Relaxed structures from a DFT study of randomly placed Sc vacancies in Sc2Al (P63/mmc); 5.9 per 100 lattice sites, or 9% of the Sc sites

They can include metastable forms, forms that only their symmetry keeps from distorting, and reference structures, such as a clean host or a free molecule. Many lattices were held, and may come from another functional. Learned potentials proposed many of the starting structures, and made any amorphous part.

A periodic cell (68 Al and 124 Sc atoms), relaxed in PBEsol with the lattice free:
192
Lattice="9.4977 0.0337 -12.0499 7.1931 12.4578 6.0453 9.5297 -8.2736 12.0982" pbc="T T T"
Sc 9.532 0.207 -9.062
Sc 11.799 4.02 -9.024
Sc 11.87 -1.594 -7.941
Al 11.917 1.268 -7.496
Sc 9.572 2.803 -7.467
Al 13.929 5.752 -7.452
Sc 14.178 8.361 -6.173
Sc 9.464 -0.014 -6.053
Sc 14.458 0.043 -5.954
Sc 11.781 4.29 -5.999
Al 11.956 6.989 -4.966
Al 11.96 -1.306 -4.914
Al 16.577 6.949 -4.917
Al 7.116 -1.435 -4.685
Al 14.395 10.952 -4.732
Sc 11.958 1.448 -4.557
Sc 7.086 1.454 -4.557
Al 14.508 2.648 -4.478
Al 9.521 2.899 -4.477
Sc 14.267 5.454 -4.532
Sc 14.095 -2.959 -4.082
Sc 9.444 5.833 -4.145
Sc 16.868 9.591 -3.922
Al 16.862 1.26 -3.632
Sc 9.511 0.164 -3.053
Sc 14.277 8.153 -3.078
Sc 14.267 -0.024 -3.015
Sc 4.823 0.129 -3.035
Sc 12.078 4.022 -2.958
Sc 6.95 4.21 -2.988
Sc 16.679 4.198 -2.99
Sc 16.857 -3.878 -2.864
Sc 11.91 -1.511 -1.897
Sc 11.722 7.025 -1.936
Sc 16.872 7.015 -1.839
Sc 14.25 11.095 -1.817
Sc 7.128 -1.341 -1.642
Al 7.137 1.436 -1.533
Al 11.989 1.359 -1.487
Sc 14.626 2.596 -1.49
Sc 4.716 2.798 -1.478
Sc 9.546 2.813 -1.511
Al 14.292 5.556 -1.467
Sc 16.941 -0.886 -1.398
Al 2.412 1.254 -1.444
Sc 18.634 2.306 -1.362
Al 9.443 -2.776 -1.295
Al 14.513 -2.645 -1.228
Al 19.105 5.273 -1.082
Al 9.544 5.519 -1.103
Al 11.942 9.695 -1.114
Al 16.613 9.718 -1.061
Sc 11.979 -3.963 -0.155
Sc 9.593 -0.037 -0.059
Sc 4.747 -0.049 0.002
Sc 11.991 4.158 -0.019
Sc 14.31 8.264 -0.009
Sc 19.043 8.264 0.043
Sc 16.638 -4.103 0.061
Sc 14.201 -0.103 0.062
Sc 7.13 4.256 0.073
Sc 16.624 4.339 0.065
Sc 9.516 8.322 0.074
Al 2.304 -1.367 1.122
Al 21.408 6.822 1.075
Al 11.923 6.897 1.117
Al 6.919 7.077 1.061
Al 14.106 -5.566 1.23
Al 11.926 -1.402 1.23
Al 16.657 6.923 1.271
Al 7.05 -1.436 1.421
Sc 7.184 1.37 1.389
Al 14.317 2.747 1.439
Al 19.092 3.183 1.392
Al 19.023 -5.457 1.491
Al 16.582 -1.374 1.508
Sc 2.418 1.362 1.513
Al 4.791 2.807 1.534
Al 9.534 2.911 1.48
Sc 16.566 -6.92 1.603
Sc 9.551 -2.736 1.621
Sc 19.142 -2.549 1.571
Sc 11.907 1.363 1.569
Sc 14.296 5.522 1.723
Sc 4.559 5.625 1.755
Sc 9.412 5.81 1.923
Sc 11.754 9.624 1.922
Sc 16.896 9.628 1.899
Sc 14.241 -2.816 2.1
Sc 7.489 9.568 2.279
Sc 19.097 5.8 2.39
Sc 18.786 0.469 2.638
Sc 11.765 -4.617 2.812
Sc 21.579 3.703 2.824
Sc 16.628 3.74 2.902
Sc 7.254 -4.128 3.013
Sc 16.94 -4.132 3.038
Sc 9.439 0.098 3.049
Sc 14.588 0.293 2.97
Sc 11.865 4.082 2.983
Sc 14.336 8.346 3.041
Sc 4.857 0.184 3.062
Sc 7.109 3.94 3.064
Al 21.222 -1.248 3.238
Sc 12.065 -1.476 4.145
Sc 7.057 6.966 4.055
Sc 11.681 7.017 4.057
Sc 16.826 6.857 4.241
Sc 21.389 6.892 4.213
Sc 9.598 10.879 4.193
Sc 23.947 2.778 4.313
Sc 14.311 -5.353 4.403
Sc 7.142 -1.419 4.408
Sc 16.671 -1.354 4.449
Sc 19.106 3.059 4.431
Sc 9.58 2.777 4.499
Sc 14.216 2.865 4.502
Al 16.669 -6.845 4.581
Sc 9.475 -5.485 4.577
Al 9.573 -2.709 4.576
Al 19.212 -2.582 4.628
Al 11.919 1.305 4.55
Al 21.384 1.261 4.564
Al 7.14 1.392 4.56
Sc 4.696 2.882 4.608
Al 23.896 5.618 4.645
Al 14.195 5.665 4.683
Al 16.725 1.462 4.773
Al 4.781 -2.777 4.941
Al 9.427 5.514 4.863
Al 12.012 9.661 4.937
Al 7.199 9.66 5.166
Al 14.349 -2.663 5.4
Al 19.085 5.617 5.925
Sc 11.892 -4.142 5.962
Sc 19.092 0.104 5.994
Sc 21.621 4.011 5.977
Sc 16.521 4.141 6.018
Sc 9.55 8.278 6.029
Sc 14.344 8.31 6.035
Sc 7.138 -4.083 6.105
Sc 16.843 -4.053 6.092
Sc 9.397 0.078 6.131
Sc 14.386 0.18 6.066
Sc 7.241 3.992 6.128
Sc 11.885 4.195 6.087
Sc 26.181 4.221 6.072
Al 12.127 -1.401 7.126
Al 11.979 6.963 7.101
Al 19.014 3.051 7.337
Al 16.737 6.918 7.253
Al 14.325 -5.151 7.411
Al 16.263 -1.507 7.425
Al 14.353 2.776 7.433
Al 9.543 -5.464 7.534
Sc 9.651 -2.704 7.528
Sc 11.962 1.394 7.467
Al 7.123 -1.38 7.579
Al 9.486 2.741 7.632
Sc 12.013 -6.706 7.713
Sc 14.28 5.538 7.78
Sc 9.55 5.694 7.894
Sc 21.296 1.435 7.979
Sc 11.754 9.62 8.006
Sc 16.733 1.329 8.16
Sc 21.097 4.437 8.945
Sc 17.041 4.514 8.912
Sc 12.12 -3.712 9.08
Sc 10.227 -0.257 9.227
Sc 11.751 3.938 9.186
Sc 13.967 -0.182 9.289
Sc 11.708 7.001 10.063
Sc 16.867 -1.197 10.235
Sc 14.511 2.916 10.247
Sc 18.948 2.551 10.329
Sc 9.649 -5.474 10.529
Al 11.972 1.55 10.631
Al 9.72 -2.707 10.679
Al 19.106 5.512 10.737
Al 14.199 5.694 10.735
Al 14.331 -2.632 10.911
Al 16.421 1.298 11.464
Sc 12.083 4.097 12.049
Sc 21.457 4.205 12.039
Sc 11.967 -4.156 12.071
Sc 16.744 4.27 12.067
Sc 11.858 -0.909 12.198
Al 19.067 2.965 13.341
Al 14.619 2.824 13.355
Sc 14.32 5.607 13.757
Sc 14.053 0.266 14.65
Sc 16.775 4.342 15.068

A periodic cell (68 Al and 124 Sc atoms), relaxed in PBEsol with the lattice free:
192
Lattice="-7.2233 4.1659 12.1543 -7.1865 12.4569 -6.0416 -11.9954 -12.4758 -6.0592" pbc="T T T"
Al -16.742 -1.459 -10.327
Sc -14.475 -0.056 -9.078
Sc -16.785 -4.193 -8.95
Sc -19.122 -0.052 -8.998
Al -14.301 -2.849 -7.893
Al -16.794 1.272 -7.59
Al -14.285 5.592 -7.613
Al -11.976 1.409 -7.503
Sc -19.223 2.707 -7.454
Sc -14.417 2.81 -7.541
Al -21.64 1.277 -7.437
Sc -14.568 -5.608 -7.14
Sc -16.792 -1.615 -7.142
Sc -9.69 8.454 -6.273
Sc -14.708 -8.649 -6.084
Sc -11.901 -4.098 -6.095
Sc -14.338 0.142 -6.018
Sc -16.815 4.028 -6.04
Sc -12.004 4.09 -6.03
Sc -19.148 0.07 -5.812
Sc -11.916 -7.107 -5.079
Sc -19.163 -2.989 -4.975
Sc -14.521 -2.914 -4.977
Al -11.97 6.913 -4.823
Sc -9.577 -2.752 -4.559
Al -12.06 -1.431 -4.573
Sc -7.167 1.319 -4.594
Al -9.554 2.767 -4.624
Sc -14.448 5.489 -4.631
Sc -9.531 5.577 -4.62
Sc -7.191 9.632 -4.622
Al -16.8 6.938 -4.538
Sc -11.941 9.716 -4.509
Al -9.702 -5.494 -4.379
Sc -21.598 1.348 -4.438
Sc -16.819 1.387 -4.362
Sc -11.95 1.381 -4.442
Al -19.213 2.865 -4.439
Al -12.134 -9.815 -4.321
Al -16.85 -1.386 -4.26
Al -7.181 6.917 -4.256
Al -14.225 -5.649 -4.236
Al -14.389 2.735 -4.22
Al -9.545 10.981 -4.033
Sc -9.694 -8.439 -3.147
Sc -16.656 -4.124 -3.085
Sc -9.511 -0.082 -3.081
Sc -14.459 -8.334 -3.023
Sc -7.191 -4.248 -3.03
Sc -12.058 -4.108 -3.038
Sc -14.468 -0.149 -3.034
Sc -4.733 0.058 -2.991
Sc -7.156 4.084 -3.013
Sc -21.588 4.163 -2.956
Sc -16.894 4.215 -3.002
Sc -11.948 4.41 -3.01
Sc -14.118 8.089 -2.985
Sc -9.785 8.129 -2.738
Al -16.85 -6.869 -1.874
Al -19.118 -3.024 -1.918
Al -12.03 -6.957 -1.817
Al -7.242 9.677 -1.803
Al -4.862 5.252 -1.651
Al -14.474 -2.716 -1.589
Sc -11.975 -1.219 -1.558
Al -2.422 1.375 -1.62
Al -21.793 1.536 -1.556
Sc -9.699 2.614 -1.612
Al -9.486 5.382 -1.625
Sc -16.738 6.913 -1.559
Al -12.051 9.682 -1.559
Sc -9.59 -5.624 -1.469
Al -9.596 -2.785 -1.475
Sc -7.179 -1.34 -1.544
Al -7.074 1.432 -1.55
Al -12.431 1.649 -1.492
Al -16.053 1.824 -1.463
Al -14.43 5.273 -1.489
Al -19.234 5.451 -1.515
Al -4.867 -2.711 -1.423
Sc -19.038 2.32 -1.416
Sc -17.142 -0.986 -1.325
Sc -14.425 -5.571 -1.235
Sc -24.172 2.873 -1.152
Sc -21.245 -1.194 -1.144
Sc -7.105 6.94 -0.987
Sc -9.566 10.918 -0.956
Sc -7.192 -4.127 -0.008
Sc -16.718 -3.951 -0.031
Sc -11.885 -3.964 -0.017
Sc -0.527 -0.197 -0.034
Sc -14.352 -0.116 0.011
Sc -4.703 0.044 -0.007
Sc -7.129 3.945 -0.009
Sc -21.406 4.117 0.029
Sc -11.979 4.246 -0.022
Sc -16.868 4.27 0.016
Sc -14.325 8.158 0.025
Sc -14.356 -8.462 0.077
Sc -9.576 -0.049 0.056
Sc -19.133 8.299 0.055
Sc -12.102 12.492 0.096
Sc -19.221 -2.625 1.027
Sc -16.972 -6.967 1.103
Al -14.453 2.707 1.129
Sc -24.1 5.556 1.071
Sc -4.793 5.775 1.188
Sc -12.051 -6.816 1.282
Sc -21.514 1.288 1.293
Sc -16.885 1.325 1.333
Sc -9.46 5.759 1.261
Sc -11.69 9.578 1.32
Sc -14.335 -2.851 1.529
Al -11.973 -1.368 1.491
Al -7.167 -1.415 1.475
Sc -7.169 1.326 1.523
Sc -12.008 1.422 1.53
Al -9.578 2.856 1.453
Al -16.755 7.037 1.496
Al -14.188 10.893 1.461
Al -19.209 2.849 1.619
Al -16.737 -1.475 1.732
Sc -2.507 1.313 1.718
Al -4.86 2.88 1.747
Sc -14.431 5.451 1.67
Sc -19.14 5.603 1.671
Al -21.606 6.793 1.708
Al -12.041 6.816 1.657
Al -14.557 -5.62 1.758
Sc -9.547 -2.749 1.767
Sc -16.753 9.878 1.754
Al -19.191 -5.354 1.949
Al -21.648 -1.455 1.93
Al -9.392 11.091 1.964
Al -7.106 6.899 2.211
Sc -19.161 -0.029 2.96
Sc -14.499 -0.032 3.027
Sc -16.798 4.037 3.047
Sc -11.801 4.151 3.033
Sc -14.209 8.313 2.988
Sc -12.078 -4.265 3.075
Sc -16.836 -4.142 3.093
Sc -9.565 0.273 3.11
Sc -7.305 4.067 3.081
Sc -9.578 8.298 3.089
Sc -19.303 8.428 3.077
Sc -11.927 12.393 3.132
Sc -4.808 -0.002 3.157
Al -16.83 -6.932 4.097
Al -19.356 -2.739 4.119
Al -14.277 -2.707 4.46
Sc -7.272 -1.45 4.486
Sc -11.904 -1.287 4.452
Al -16.786 1.296 4.497
Sc -14.321 2.744 4.475
Al -9.593 5.42 4.459
Sc -16.784 7.024 4.472
Al -11.896 9.758 4.521
Sc -14.53 11.064 4.5
Al -7.229 1.324 4.599
Al -11.847 1.478 4.616
Sc -19.204 2.77 4.568
Al -14.395 5.525 4.598
Sc -11.951 6.88 4.64
Al -14.461 13.872 4.64
Al -17.059 9.794 4.684
Sc -14.563 -5.481 4.833
Al -9.618 -2.8 4.771
Sc -16.842 -1.591 4.838
Sc -4.867 2.839 4.791
Sc -19.155 -5.526 4.939
Sc -7.249 6.759 5.144
Sc -16.799 4.17 6.049
Sc -14.352 0.025 6.073
Sc -9.587 0.121 6.121
Sc -7.585 3.731 6.089
Sc -11.896 4.036 6.12
Sc -14.374 8.274 6.097
Sc -9.788 8.392 6.118
Sc -12.053 12.367 6.133
Sc -14.66 -2.912 7.334
Sc -9.546 5.647 7.433
Al -12.189 -1.525 7.467
Al -14.349 2.711 7.552
Sc -12.052 9.707 7.583
Al -12.033 6.924 7.705
Sc -11.948 1.262 7.782
Al -4.889 2.744 7.82
Al -9.655 2.818 7.846
Sc -7.304 1.197 7.857
Sc -7.273 4.221 9.11
Sc -9.703 8.256 9.169

A periodic cell (68 Al and 124 Sc atoms), relaxed in PBEsol with the lattice free:
192
Lattice="-9.5761 -0.0246 12.1308 -7.1744 12.4103 -6.0845 -14.4133 -8.3122 -6.0874" pbc="T T T"
Sc -18.997 5.405 -10.484
Sc -21.535 4.166 -9.187
Sc -19.425 -0.231 -9.135
Sc -16.252 4.18 -9.128
Sc -19.031 2.663 -7.842
Sc -16.78 6.838 -7.672
Sc -16.851 -1.279 -7.609
Al -21.515 1.294 -7.569
Al -16.516 1.507 -7.518
Al -19.19 5.451 -7.452
Al -12.142 9.717 -7.317
Al -14.262 5.643 -7.188
Sc -16.821 -4.156 -6.078
Sc -19.299 -0.065 -6.085
Sc -14.33 0.027 -6.094
Sc -12.079 4.032 -6.082
Sc -21.536 4.067 -6.129
Sc -16.658 4.13 -6.061
Sc -9.577 8.258 -6.136
Sc -14.396 8.314 -5.939
Al -11.998 6.81 -5.017
Al -9.631 2.813 -4.87
Al -7.199 6.869 -4.895
Al -12.03 -1.517 -4.8
Al -24.042 2.682 -4.8
Al -9.613 10.97 -4.768
Al -21.643 -1.327 -4.716
Al -19.135 2.704 -4.744
Sc -23.978 5.486 -4.701
Al -16.889 6.823 -4.747
Sc -16.725 -6.972 -4.608
Al -14.305 -5.59 -4.61
Sc -14.438 -2.796 -4.591
Al -16.887 -1.469 -4.572
Al -14.352 2.762 -4.562
Sc -16.788 1.302 -4.544
Sc -21.573 1.407 -4.537
Sc -7.162 9.669 -4.538
Sc -19.247 5.421 -4.361
Sc -9.672 5.513 -4.36
Sc -19.37 -2.888 -4.311
Sc -11.822 1.232 -4.285
Sc -9.546 -2.724 -4.239
Sc -12.045 9.532 -4.241
Sc -7.39 1.294 -4.132
Sc -14.401 5.754 -4
Sc -14.412 0.018 -3.063
Sc -23.999 0.161 -3.067
Sc -26.091 4.019 -3.06
Sc -12.114 3.97 -3.054
Sc -16.806 -4.184 -3.05
Sc -12.087 -4.22 -3.046
Sc -19.227 -0.067 -3.018
Sc -21.978 3.942 -2.969
Sc -16.74 3.985 -3.047
Sc -7.137 4.477 -2.953
Sc -9.218 8.161 -3.011
Sc -12.055 6.962 -2.069
Sc -14.34 10.674 -2.042
Sc -7.412 -1.306 -1.867
Sc -9.527 2.689 -1.871
Sc -16.592 6.984 -1.871
Sc -11.801 -1.323 -1.85
Sc -19.315 2.791 -1.692
Sc -9.481 11.042 -1.746
Al -16.942 -6.855 -1.58
Sc -19.556 -5.364 -1.608
Sc -21.826 -1.76 -1.592
Sc -21.546 6.758 -1.603
Sc -14.439 -5.577 -1.521
Al -14.283 -2.78 -1.513
Sc -16.686 -1.368 -1.54
Al -26.287 1.184 -1.46
Al -21.649 1.231 -1.471
Al -16.883 1.376 -1.505
Sc -14.446 2.707 -1.481
Sc -4.805 2.822 -1.546
Al -19.09 -2.617 -1.42
Al -12.024 1.423 -1.355
Al -23.976 5.432 -1.431
Al -9.582 5.537 -1.391
Al -4.869 5.592 -1.366
Al -19.057 5.568 -1.324
Al -11.814 9.666 -1.346
Al -16.852 9.7 -1.202
Al -9.595 -2.861 -1.138
Al -7.125 1.415 -1.14
Al -14.352 5.457 -0.978
Sc -26.314 4.016 -0.068
Sc -9.505 8.243 -0.065
Sc -14.315 8.279 -0.139
Sc -11.976 12.37 -0.062
Sc -16.835 -4.153 -0.038
Sc -11.999 -4.174 0.026
Sc -14.3 -0.089 -0.022
Sc -23.98 0.03 -0.005
Sc -19.221 0.006 -0.027
Sc -9.61 0.026 -0.035
Sc -4.763 -0.031 0.002
Sc -21.613 4.052 0.026
Sc -16.868 4.113 -0.013
Sc -11.905 4.128 -0.041
Sc -7.278 4.235 0.076
Sc -19.088 8.234 0.065
Al -11.993 6.842 1.021
Al -14.416 11.216 1.108
Al -7.19 -1.188 1.192
Al -28.803 2.68 1.158
Al -16.482 6.719 1.179
Al -23.972 2.668 1.254
Al -9.7 2.721 1.31
Al -21.82 6.663 1.339
Al -19.268 -5.728 1.426
Sc -23.932 -2.832 1.422
Al -26.349 -1.435 1.397
Al -21.579 -1.383 1.402
Al -11.889 -1.431 1.375
Al -4.691 2.696 1.429
Al -19.137 2.791 1.356
Al -14.402 2.97 1.425
Al -14.412 -5.534 1.478
Sc -19.274 -2.923 1.525
Al -16.832 -1.432 1.479
Sc -16.72 1.381 1.513
Sc -14.382 -2.762 1.556
Sc -12.103 1.398 1.602
Sc -12.116 9.623 1.565
Sc -26.462 1.354 1.67
Sc -21.51 1.379 1.651
Sc -9.593 5.518 1.775
Sc -16.644 9.538 1.828
Sc -9.434 -2.839 1.918
Sc -7.203 1.618 1.854
Sc -19.208 5.616 1.879
Sc -21.649 -4.529 2.711
Sc -14.08 7.7 2.931
Sc -16.742 -4.203 3.041
Sc -19.078 -0.112 3.032
Sc -14.467 -0.042 3.043
Sc -23.988 0.078 3.019
Sc -4.776 0.11 3.03
Sc -22.039 4.097 3.044
Sc -16.592 4.115 3.02
Sc -12.214 4.318 2.976
Sc -23.934 7.984 3.049
Sc -12.088 -4.138 3.087
Sc -9.602 0.136 3.052
Sc -16.95 6.988 4.08
Sc -14.23 10.836 4.125
Sc -21.327 6.943 4.195
Sc -21.58 -1.48 4.343
Sc -19.283 2.732 4.276
Sc -19.198 -5.586 4.404
Sc -12.027 -1.306 4.428
Sc -9.331 3.173 4.383
Sc -23.976 -5.554 4.506
Al -24.035 -2.778 4.495
Sc -16.745 -1.442 4.494
Al -21.567 -7.057 4.59
Al -11.813 1.525 4.562
Sc -14.356 2.665 4.563
Al -10.312 6.008 4.588
Al -19.146 -2.8 4.664
Al -14.345 -2.848 4.71
Al -21.647 1.333 4.665
Al -16.832 1.345 4.695
Al -14.523 5.446 4.707
Al -16.644 9.662 4.746
Al -7.248 1.015 4.769
Al -19.128 5.4 4.854
Sc -16.692 12.364 5.95
Sc -21.526 -4.254 6.022
Sc -9.654 0.008 6.019
Sc -12.06 4.188 6.017
Sc -14.277 8.16 5.954
Sc -16.788 -4.196 6.087
Sc -19.145 -0.074 6.109
Sc -14.4 -0.063 6.141
Sc -16.798 4.054 6.082
Al -16.595 -1.529 7.437
Al -11.915 -1.348 7.398
Al -9.598 2.678 7.442
Al -19.039 -5.595 7.498
Sc -12.024 1.416 7.589
Al -14.505 2.668 7.588
Sc -14.343 5.438 7.692
Sc -14.183 -2.998 7.937
Sc -9.478 0.151 8.991
Sc -14.344 -0.012 9.13
Sc -11.93 4.16 9.096
Sc -11.952 -1.609 10.304
Al -11.964 1.28 10.607
